Simulation summary

Within r2SCAN+U, Ra2FeTaO6 (space group Fm-3m) is found to have a main component Vzz of the EFG tensor at Ra of 0.00 ×10²¹ V/m², a main component Vzz of the EFG tensor at Fe of 0.008 ×10²¹ V/m², an iron electric field gradient (EFG) asymmetry parameter of 0.00, a main component Vzz of the EFG tensor at Ta of -0.075 ×10²¹ V/m², a tantalum electric field gradient (EFG) asymmetry parameter of 0.00 and a magnitude of CQ(Ta) of 5.74 MHz.